Calculated properties

* CaMg5As4 (space group P-3m1), Al substituting for Mg (site 1 of 3), 1 in 35: DD-RSH-CAM (remark: doubtful) calculated largest gap near EF 0.557 eV
* Mn2Fe3Ni2 (space group C2/m), (100)-oriented surface, 9.9 Å film: r²SCAN (remark: not the ground state) calculated band gap 0.00 eV
* MgZr (space group P4/nmm): r²SCAN ΔHf -0.03 eV/atom
* Mg2PdBi (space group P4/mmm), Li substituting for Mg, 1 in 16: HISS electronic density of states near the Fermi level (within about 0.4 eV) 0.284 states/eV per atom
* Ba2SrFeO6 (space group I4/m), (100)-oriented surface, 5.9 Å film: GGA-PBEsol largest atomic spin magnetic moment 1.552 Bohr magnetons
* Hf2Pt3S7Se3 (space group Cm), sheet, 1 layer: r2SCAN+D3(BJ) cleavage energy 0.35 J m⁻²
* Fe3In (space group P63/mmc), (0001) surface, 8.4 Å film: MACE-MPA-0 (machine-learned potential) E_surf 1.40 J m⁻²
* MgNb2Ir2 (space group P4/mbm), W substituting for Nb, 1 in 12: DFT-LDA (remark: doubtful: it includes the strain energy of another functional's geometry) energy of substitution 0.81 eV